First-principles data

| Compound | Symmetry | Functional | Mean atomic volume [A^3/atom] |
|---|---|---|---|
| HgSe₆SiW₆ | P6̄ | WC | 19 |